First-principles data

With r2SCAN meta-GGA, we obtain for hexagonal SnKAs [P6_3mc] (on the lattice of KSnSb) a mean NN distance of 3.038 Å and a mean bond length between the As site and its 3 nearest neighbours of 2.845 Å.

With r2SCAN+SOC, we obtain for Mg3Y4Fe2 [P2/m] a magnetic moment of 0.3 Bohr magnetons per atom.

With GGA-PBEsol, we obtain for tetragonal AlMn2Si [I4/mmm] (spins ferromagnetic) a magnetic moment of 1.0 Bohr magnetons per atom.

With HSE06+D3, we obtain for triclinic C28H26Ge2 [P-1] a crystallographic density D_x of 1.397 g/cm3, a mean NN distance of 1.180 Å, a length of lattice vector a of 5.995 Å, a length of lattice vector b of 6.801 Å, a unit cell dimension c of 16.55 Å and a mean bond length between the Ge site and its 4 nearest neighbours of 1.933 Å.